Calculated properties

reaction Mo((CH3)3CN)(NH2)* → Mo((CH3)3CN)* + NH2* on Mo/N-terminated β-Mo2N(001)
functional: rev-vdW-DF2
remark: this method puts whole depositions too far uphill; the program warned about an electronic state
ΔE_rxn (species adsorbed separately): 1.15 eV

NH2(a) → NH(a) + H(a) on CoSi(100)-Co/Si
functional: RPBE//rev-vdW-DF2
remark: not checked against measurements
ΔE_rxn (species adsorbed separately): 0.79 eV

reaction Ti(NH3)CpCl2* → Ti(NH2)CpCl2* + H* on N/Ti-terminated TiN(100)
functional: RPBE//rev-vdW-DF2
remark: this method puts whole depositions too far uphill
ΔE_rxn (species adsorbed separately): -0.46 eV

pristine wurtzite ZnO(10-10), etch step *OH + *OH → *O + H2O(g) (H2O forming from OH and a neighbouring OH; once the site has reacted with 2 HCl), A = 1.34 nm² per surface cell
functional: RPBE//r²SCAN+rVV10
remark: not checked against measurements; other bonds change too; the initial surface may have a lower form
reaction energy to separated products at the most favourable site found: 1.49 eV

the reaction TaCp(CO)3* → TaCp(CO)2* + CO* on Si-terminated TaSi2(10-12)
functional: r²SCAN+rVV10//rev-vdW-DF2
remark: this method puts whole depositions too far uphill; the surface itself rearranges
ΔE_rxn (species adsorbed separately): -0.60 eV

dissociation of adsorbed HCOOH into adsorbed HCOO and H on Rh(111) with 1.9 preadsorbed Cp ligands per nm², lateral cell area: 1.57 nm²
functional: rev-vdW-DF2
remark: not checked against measurements; an adsorbed state may be short-lived
ΔE_rxn (species adsorbed separately): -0.78 eV

the reaction N2H4* → 2 NH2* on Ru(0001) precovered with 1.9 (EtCp) per nm², 1.59 nm² cell
functional: r²SCAN+rVV10//rev-vdW-DF2
remark: not checked against measurements
ΔE_rxn (species adsorbed separately): -1.92 eV

cyclo[CH2CHCHCH2CHCHCHCH]* + O* → cyclo[CH2CHCHCHCHCHCHCH]* + OH* on Cu(111)
functional: RPBE//rev-vdW-DF2
remark: not checked against measurements
ΔE_rxn (species adsorbed separately): -0.59 eV